[LAK ΔSCF on r2SCAN geometries] amorphous SiO2 between TiN(001) electrodes with 1.7 more O per nm², Si atom (bonded to 3 O at 1.59 to 1.74 Å and 1 Si at 2.36 Å; 1.4 Å from the defect's centre; 2.9 Å into the amorphous SiO2 from the electrode's outer plane) at an O vacancy (3.8 Å into the amorphous SiO2 from the electrode's outer plane) in a stack (remark: atoms' shifts narrowly missed their lab check; one small model of the interface; the oxide's binding energies are probably too high): Si 2p binding energy relative to the Fermi level, calibrated to one measured line = 102.62 eV
[r2SCAN ΔSCF on HSE06 geometries] SiO2-on-silicon system with (001) substrate orientation, mean line of the regular Si atoms inside the amorphous SiO2 in a stack (remark: one small model of the interface; includes this model's interface dipole): Si 2p core-level binding energy referenced to the VBM of silicon and calibrated against one experimental peak = 103.50 eV
[r2SCAN ΔSCF on HSE06 geometries] HfO2/SiO2 on Si(001) (model 2), mean line of the regular Si atoms inside the Si in a stack (remark: one small model of the interface): Si 2p core-level binding energy referenced to the VBM of silicon and calibrated against one experimental peak = 99.30 eV
[LAK ΔSCF on r2SCAN geometries] Mo(110)/a-Al2O3/Mo(110) MIM structure with 6.2 added oxygen atoms per nm², added Si atom (bonded to 4 O at 1.60 to 1.64 Å; 2.9 Å into the amorphous Al2O3 from the electrode's outer plane) at Si on Al's site (2.9 Å into the amorphous Al2O3 from the electrode's outer plane) in a stack (remark: atoms' shifts narrowly missed their lab check; one small model of the interface; the stack has a lower, rebuilt form; includes a wider rearrangement of the stack; the oxide's binding energies are probably too high): Si 2p binding energy relative to the Fermi level, calibrated to one measured line = 103.90 eV
[r2SCAN ΔSCF on HSE06 geometries] SiO2 on unstrained Si0.75Ge0.25(001), mean line of the regular Si atoms inside the Si0.75Ge0.25 in a stack (remark: one small model of the interface; the alloy is an ordered stand-in): Si 2p binding energy relative to the Si0.75Ge0.25 VBM, calibrated to one measured peak = 99.51 eV
[r2SCAN ΔSCF] Mo(110)/a-SiO2/Mo(110) MIM structure with 1.8 added oxygen atoms per nm², Si atom (bonded to 4 O at 1.61 to 1.68 Å; 4.5 Å into the amorphous SiO2 from the electrode's outer plane) in a stack (remark: atoms' shifts narrowly missed their lab check; one small model of the interface; the stack has a lower, rebuilt form; the oxide's binding energies are probably too high): Si 2p binding energy relative to the Fermi level, calibrated to one measured line = 103.75 eV
[PBEsol ΔSCF on HSE06 geometries] SiO2 on unstrained Si0.25Ge0.75(001), mean line of the regular Si atoms inside the Si0.25Ge0.75 in a stack (remark: one small model of the interface; the alloy is an ordered stand-in): Si 2p binding energy relative to the Si0.25Ge0.75 VBM, calibrated to one measured peak = 100.13 eV
[LAK ΔSCF on r2SCAN geometries] W(110)/a-SiO2/W(110) MIM structure with 1.8 added oxygen atoms per nm², Si atom (bonded to 2 O at 1.62 to 1.76 Å and 2 W at 2.36 to 2.85 Å; 1.9 Å into the amorphous SiO2 from the electrode's outer plane) in a stack (remark: atoms' shifts narrowly missed their lab check; one small model of the interface; the stack has a lower, rebuilt form; the oxide's binding energies are probably too high): Si 2p binding energy relative to the Fermi level, calibrated to one measured line = 100.82 eV
[r2SCAN ΔSCF on HSE06 geometries] Si4O5N2-on-silicon system with (001) substrate orientation, mean line of the regular Si atoms inside the Si in a stack (remark: one small model of the interface): Si 2p core-level binding energy referenced to the VBM of silicon and calibrated against one experimental peak = 99.30 eV
[PBEsol ΔSCF on HSE06 geometries] nitrided SiO2 on the (0001) and (000-1) faces of 4H-SiC, mean line of the regular Si atoms inside the amorphous SiO2 in a stack (remark: one small model of the interface; includes this model's interface dipole): Si 2p core-level binding energy referenced to the VBM of 4H-SiC and calibrated against one experimental peak = 102.29 eV
[PBEsol ΔSCF on r2SCAN geometries] TiN(001)/m-HfO2(010)/TiN(001) stack with 3.7 extra O atoms per nm², added Si atom (bonded to 1 O at 1.67 Å and 3 N at 1.76 to 1.84 Å; 0.4 Å outside the electrode's outer plane) at Si on Ti's site (0.4 Å outside the electrode's outer plane) in a stack (remark: atoms' shifts narrowly missed their lab check; one small model of the interface; the oxide's binding energies are probably too high): Si 2p binding energy relative to the Fermi level, calibrated to one measured line = 101.46 eV
[PBEsol ΔSCF on HSE06 geometries] HfO2 on SiO2 (both amorphous, model 2), mean line of the regular Si atoms inside the amorphous SiO2 in a stack (remark: one small model of the interface): Si 2p core level to amorphous HfO2 VBM energy separation (calibrated to one measured peak) = 101.04 eV